Calculated properties

PBEsol with a finer k-mesh on r²SCAN+rVV10 geometries gives a shorted capacitor of wurtzite Al0.67Sc0.33N (0001) between Pt(111) electrodes (8 cation planes thick, ordered alloy with zigzag chains of the rarer cation, fcc Pt strained to fit the film, abrupt single-domain model) (remark: the same calculation in r2SCAN+rVV10 missed its lab check; includes any change in the interface's bonding) a ΔΦ_B for electrons (P away from electrode − P toward electrode) of -0.33 eV. r²SCAN+rVV10 gives one He atom in hydrogenated a-SiCN containing 39 atom % H (Si36N22C28H54 supercell) (at the bottleneck in one periodic cell, closest contact 2.09 Å between He of the gas and H of the glass, opening centred 1.96 Å from the nearest atom of the undisturbed structure) (remark: not checked against measurements; the glass is a bond-switching model) a permeation barrier (highest point on the lowest-barrier path through the glass, relative to the free gas) of 0.09 eV, a migration barrier from the lowest-energy site to the highest saddle point on the most favorable path through the glass of 0.11 eV and a zero-point energy correction to the permeation barrier of 0.03 eV. HSE06 on r²SCAN geometries gives an ordered alloy with Al on 1 of 8 Ga sites in gallium arsenide (GaAs) (F-43m, cubic) (Ga7AlAs8 (F-43m), uncharged cell, stretched in the [111] direction with all other strains free to relax) (remark: not checked against measurements; a rough estimate, from a coarse k-mesh; earlier instabilities weren't tested) an ideal tensile strength estimated at the r2SCAN peak strain of 13.1 GPa. LDA on r²SCAN+rVV10 geometries gives a free-standing (100)-oriented anatase TiO2 film (I41/amd, 8 cation layers thick) (2×1 supercell, 4 HF adsorbed on each surface per 72 Å² cell) (remark: not checked against measurements) a surface energy γ (mean of both faces, relative to the crystal and free HF at 0 K) of -0.50 J/m^2 and a mean HF uptake energy per molecule, relative to the adsorbate-free film (negative if downhill) of -1.580 eV. r²SCAN+rVV10 gives a Cl atom (bonded to Si and Co of the surface) of reacted WCl5 (split into Cl2W (on Co and Si), 2 × Cl (on Si) and Cl (on Co and Si)) on (111)-oriented CoSi2 with a bare surface ending in the atomic planes Si, Co, Si (at a coverage of 0.91/nm²) (remark: other products may be lower) an adsorbate–substrate bond distance d(Cl–Si) of 2.20 Å, an adsorbate–substrate bond distance d(Cl–Co) of 2.37 Å and a Δz above the uppermost heavy atom of the adsorbate-free surface of 1.8 Å. a mean-field microkinetic model on r²SCAN+rVV10//rev-vdW-DF2 (worse than guessing on published processes) gives molybdenum thermal ALD on Mo(321) with Mo((CH3)3CN)2(N(CH3)2)2 in the first half-cycle and Al(CH3)3 in the second (doses: 10 Pa for 2 s then 100 Pa for 10 s, with 5 s purges) (remark: this model missed its lab check; every site acts as a step edge in the model; the model has no sink for the precursor's carbon, so any that stays limits growth; saturation is unsure, as dense layers rebuild the surface; no growth of Mo, with solid C favoured; that may be false, as this functional puts deposition too far uphill; not yet steady) a net Mo atom uptake per ALD cycle at 100 °C of 0.00 atoms/nm². r²SCAN+rVV10//rev-vdW-DF2 gives the reaction SiCl2F2* → SiClF2* + Cl* on Ni-terminated δ-Ni2Si(100) (axes b < a < c) (remark: the same calculation in rev-vdW-DF2 missed its lab check) an E_a from the adsorbed reactant of 0.30 eV and an E_a,app (from the gas-phase reactant) of -0.66 eV. HSE06 on r²SCAN geometries gives Cu diffusing by the vacancy mechanism in hafnium carbide (HfC) (Fm-3m, cubic) (replacing hafnium, with a hafnium-site vacancy as its partner) (remark: not checked against measurements; a lower path may be missing; a hybrid on so coarse a k-mesh is unreliable in a metal; activation energies built on it missed their lab check) a migration energy for three-dimensional diffusion of 5.90 eV. transition-state theory on HSE06-D3(BJ)//r²SCAN+rVV10 gives the reaction Ru(dmpd)2 → Ru(dmpd)* + dmpd* (Ru(dmpd)2 = bis(2,4-dimethylpentadienyl)ruthenium) on OH-terminated amorphous HfO2 (6.7 OH nm⁻²) (supercell area 1.19 nm², p_gas = 10 Pa) (remark: r2SCAN+rVV10 missed its lab check on sticking probabilities; a lower path may exist; crowded by its periodic images; one patch of a glass that a learned potential made; other bonds change too; the saddle may be that of another motion; with estimated vibrations) a lg(k/s⁻¹) for the reaction starting from the adsorbed state, 250 °C of -16.3. DFT-PBEsol gives Al at the Rh/TiN coincidence phase boundary with (111) planes facing each other and N-terminated TiN (areal solute density 1/1.00 nm⁻², commensurate 16:13 surface cells, θ = 13.9°, ε(TiN) = -0.4%, -0.4%) (remark: the same calculation in r2SCAN missed its lab check; an idealized interface, with no sites tried inside the TiN) a Rice-Wang change in work of separation per solute atom, solute on the TiN fracture surface (negative if embrittling) of -0.28 eV. transition-state theory on optB88-vdW//r²SCAN+rVV10 predicts that the reaction Mo(cht)(CO)3 → Mo(cht)(CO)2* + CO (Mo(cht)(CO)3 = tricarbonyl(cycloheptatriene)molybdenum) at a full inhibitor layer of trimethoxy(propyl)silane (bound by Si(nPr)(OMe)3 + H* → SiC5H13O2* + CH4O; 2.8 per nm²), less one molecule per cell, on OH-terminated amorphous SiO2 (4.1 OH nm⁻²) (supercell area 1.45 nm², p_gas = 10 Pa) (remark: not checked against measurements; one patch of a glass that a learned potential made; the slab has a lower form; with estimated vibrations) has an Arrhenius activation energy for desorption of the gaseous product at 250 °C of 0.31 eV and a log10(k_des/s⁻¹) of the gaseous product at 250 °C of 10.6. HSE06 on r²SCAN geometries predicts that an O atom (neighbours Ga at 1.88 Å (which has 4 O), Zn at 1.99 Å (4 O), Zn at 2.00 Å (4 O), In at 2.48 Å (5 O); 2.78 Å from the defect) at an O vacancy (charge +1; the missing O was bonded to 2 In and 2 Zn; nearest metals Zn at 1.8 Å, In at 2.0 Å, Zn at 2.1 Å, In at 2.4 Å and Ga at 3.4 Å) in InGaZnO4 quenched into the amorphous state at 270 K ps⁻¹ (remark: a learned potential made the glass; it may ionize in a larger cell; this form is never the stable one in HSE06) has a l = 0 component of the spin population in the atom's PAW augmentation sphere of 0.010 electrons and a p contribution to the atom's net spin in its projector augmented-wave (PAW) sphere of 0.031 electrons. DFT-HSE06 predicts that a Si dangling bond (backed by two N and one O) near the interface of Si2N2O on Si(001) (3.5 Å into the amorphous Si2N2O from interface 1, Fermi level at the VBM of Si, against H2 molecules) (remark: one site in one model; not checked against measurements) has a defect formation energy from the H-passivated site, charge state +1 of 2.26 eV, a defect formation energy from the H-passivated site, charge state 0 of 1.81 eV and a defect formation energy from the H-passivated site, charge state -1 of 3.17 eV. r²SCAN-D4//ωB97X-D3(BJ) predicts that ion-pair dissociation of gaseous SeS into Se⁺ and S⁻ by electron impact (remark: not checked against measurements) has a reaction threshold energy from thermochemistry at 0 K of 11.79 eV. HSE06 ΔSCF on r²SCAN geometries gives a vacancy of O next to a vacancy of Sr in tetragonal SrTiO3 (I4/mcm) (charge 0, on the O site with 2 Ti at 1.96 Å and 4 Sr at 2.67 to 2.85 Å, atom: Ti with 5 O at 1.78 to 1.97 Å, 2.1 Å from the defect) (remark: such values missed their lab check, which had only other elements) a ΔE_B(Ti 2p) relative to the perfect crystal of -0.32 eV. r²SCAN (VASP) gives Ge on Si's site at the I3 (T2) stacking fault on (0001) in silicon (Si) (P6_3/mmc, hexagonal) (q = 0) a relaxation volume far from the fault of 2.1 Å3. r²SCAN+rVV10 gives an individual molybdenum adatom on a two-monolayer pseudomorphic copper film on Ir(111) (remark: functionals disagree on its spin; the added element's arrangement is assumed) an adatom–Cu bond length (shortest) at the lowest-barrier diffusion transition state of 2.52 Å, a saddle-point height over the outermost atom of the clean surface, lowest-energy hopping path of 1.92 Å, a Bader charge in the transition state (TS) of the easiest hop of 0.33 e and an absolute Hirshfeld spin moment of the adatom at the saddle point of the easiest hop of 4.17 Bohr magnetons. HSE06-D3(BJ)//r²SCAN+rVV10 predicts that the etch step (*Ge)GeF3 + HF(g) + HF(g) → *GeH + GeF4(g) + HF(g) (HF breaking the last Ge-Ge back bond, with a second HF as the proton's relay; once the site has reacted with 2 HF) on H/Ge(100)-(2×1) with H-Ge-Ge-H dimers (cell area 1.28 nm²) (remark: its k-points omit Γ, so the gap may be too wide; may include the relief of strain in an etched pit; other bonds change too) has a calculated gap between the highest occupied and lowest unoccupied levels of the thin slab, surface states included, after the step and loss of any gaseous product of 1.72 eV, a slab HOMO energy vs. vacuum after reaction, with any gas-phase product removed of -4.98 eV and a lowest unoccupied orbital energy ε_LUMO of the slab relative to E_vac (post-step, any volatile product removed) of -3.25 eV. r²SCAN+rVV10 gives the reaction Si-CH3 + H2 → Si-H + CH4 of one molecule with one Si-CH3 bond in organosilicate glass (SiCOH) with one methyl group to three Si (modelled as Si30C10O55H30) (at one 1.84 Å bond picked for a low transition state, with the attacked Si bonded to 3 O and 1 C, and the leaving C to 3 H and 1 Si at angles of 109°, 110° and 115° to the bond) (remark: the glass is a bond-switching model) a zero-point energy correction to the pre-reaction complex energy (relative to the free gas and the empty glass) of 0.04 eV and a ZPVE correction to the reaction energy (free molecule and guest-free glass as reactants, by-product released to the gas phase) of 0.18 eV. DFT-r2SCAN gives the L1_2-Al3Sc Σ5(210)[001] STGB with interstitial O (number of solute atoms per unit GB area = 2.68 nm⁻²) a nearest-neighbour O–Al spacing (minimum) of 1.84 Å, a nearest-neighbour O–Sc spacing (minimum) of 2.18 Å and a solute-induced expansion normal to the boundary (relative to the clean boundary) of 0.16 Å. r²SCAN on r²SCAN+rVV10 geometries predicts that a Cl atom (bonded to Al of the surface; accepting an H bond from F) of reacted HCl (split into Cl (on Al) and H (on F)) on AlN(0001) surface with three F atoms per four surface Al atoms (at a coverage of 1.00/nm²) (remark: the slab has an unscreened polarization field; other products may be lower) has a Q_Bader of Cl (ground state) of -0.69 e, a Bader charge on core-ionised Cl, counting the hole's positive charge of 0.06 e and a Bader electrons gained by the adsorbate upon core-hole creation (overestimates the charge transfer) of 0.26. PBEsol ΔSCF on r²SCAN+rVV10 geometries gives a Br atom (bonded to Hf; accepting 2 H bonds from O; one of 4 alike) of intact adsorbed HfBr4 on hydroxylated α-Al2O3(0001) surface with 15.3 bridging OH groups per nm² (at a coverage of 0.73/nm²) (remark: not checked against measurements) a Br 3d5/2 CLS vs. Hf-bonded Br in gas-phase HfBr4 of -3.69 eV. r²SCAN+rVV10 predicts that the reaction Ge2H6(g) → GeH3* + GeH3* (dissociative adsorption) at the two atoms of one dimer (bare Ge and bare Ge) on strained Ge0.875Sn0.125(001)-(2×1):H, lattice-matched in plane to Ge (−1.9%), with the reaction site excluded from the H coverage (2.56 nm² supercell) (remark: this method missed its lab check on barriers; one random arrangement of the alloy) has a ΔE‡ (from the adsorbed state) of 0.59 eV, an E_TS relative to separated reactants of 0.04 eV, a reverse activation energy of 2.05 eV and an energetic span δE, max(E_j − E_i) with state j after state i of 0.59 eV. DFT-r2SCAN gives a Ge dangling bond (backed by two Si and one Ge) with added H near the interface of SiO2 on relaxed Si0.25Ge0.75(001) (1.4 Å into the Si0.25Ge0.75 from interface 1) (remark: one site in one model; a lower structure may be missing; the same calculation in HSE06 missed its lab check) a binding energy (positive if bound) relative to interstitial H 8.6 Å into the Si0.25Ge0.75 (Fermi level at the VBM of Si0.25Ge0.75) of 2.06 eV, a binding energy (positive if bound) relative to interstitial H 8.6 Å into the Si0.25Ge0.75 (Fermi level at mid-gap of Si0.25Ge0.75) of 2.16 eV and a binding energy (positive if bound) relative to interstitial H 8.6 Å into the Si0.25Ge0.75 (Fermi level at the CBM of Si0.25Ge0.75) of 1.73 eV. HSE06 on r²SCAN geometries predicts that a Ga atom (bonded to 4 O; 2.70 Å from the defect) at interstitial H (charge +1; as a hydroxyl; nearest metals In at 2.4 Å, In at 2.6 Å, Ga at 2.7 Å, In at 3.1 Å and In at 3.3 Å) in amorphous indium gallium zinc oxide with an atomic ratio of In:Ga:Zn = 2:2:1 (remark: such values missed their lab check; a learned potential made the glass; includes a lasting rearrangement of the glass) has a ⁷¹Ga quadrupole coupling constant (C_Q) of 13.8 MHz. a collision-limit estimate on ωB97M(2)//PBE0-D3(BJ) predicts that the gas-phase reaction In(NiPr2)3 → In(NiPr2)2 + NiPr2 (remark: not checked against measurements) has a log10 of an upper bound on the high-pressure rate constant in s⁻¹ at 200 °C of -4.2, a log10 of an upper bound on the high-pressure rate constant in s⁻¹ at 300 °C of 0.2 and a log10 of an upper bound on the high-pressure rate constant in s⁻¹ at 400 °C of 3.3. RPBE gives the W2N (fcc metal with ordered N in half of its octahedral holes)(001) / bcc W(110) junction (listed from the bottom up, matched at 3:8 surface cells, strained by up to 2.3%, each crystal's close-packed rows turned from the last one's by 8°) (remark: the same calculation in r2SCAN missed its lab check; an idealized interface; a lower structure may exist) a W_adh for W2N (bottom)/W (top) of 4.32 J/m^2. scalar-relativistic ωB97M-V gives an isolated neutral Ca–Ag atom pair (for the lowest-energy unrestricted determinant found) (remark: unlike r2SCAN's) a net number of unpaired spins at a separation of 0.6 Å of 1. DFT (LDA) predicts that Pca2₁ Hf0.5Zr0.5O2 with 12.5% La on cation sites and 6.25% F on anion sites (zero stress, single Hf14Zr14La4O60F4 SQS, homogeneous polarization switching via Pbcm, O ions crossing the cation planes) (remark: not checked against measurements) has an energy barrier for polarization reversal of 148.3 meV per formula unit, an E_reversed − E_initial (dopants fixed in place) of 18.6 meV per formula unit and a ½ΔP on switching, c-axis component of 68.1 μC/cm2. ωB97M-V//ωB97X-D3(BJ) predicts that the gas-phase dissociation GeMe(NMe2)⁺ → Ge(NMe2)⁺ + CH3 (remark: not checked against measurements) has a fragmentation energy at 0 K of 1.26 eV. scalar-relativistic ωB97M-V gives an isolated neutral Hf–Ir atom pair (energy: CM frame, scattering: classical, potential: repulsive part, state: lowest found) (remark: not checked against measurements) a diffusion cross-section Q⁽¹⁾ at E = 100 eV of 5.02 Å², a diffusion cross-section Q⁽¹⁾ at E = 300 eV of 3.48 Å², a diffusion cross-section Q⁽¹⁾ at E = 1000 eV of 2.13 Å² and a diffusion cross-section Q⁽¹⁾ at E = 3000 eV of 1.27 Å². transition-state theory on optB88-vdW//r²SCAN+rVV10 predicts that (dimethylamino)trimethylsilane adsorbed on TiN(111) terminated by a full O overlayer where the next N plane would sit, with one H per three O (surface cell area 0.93 nm²) (remark: not checked against measurements) has an Arrhenius activation energy of molecular desorption at 250 °C of 1.26 eV, a log10 of the rate constant for non-dissociative desorption in s⁻¹ at 150 °C of 3.3, a log10 of the rate constant for non-dissociative desorption in s⁻¹ at 250 °C of 6.2, a log10 of the rate constant for non-dissociative desorption in s⁻¹ at 350 °C of 8.1 and a log10 of the rate constant for non-dissociative desorption in s⁻¹ at 450 °C of 9.5.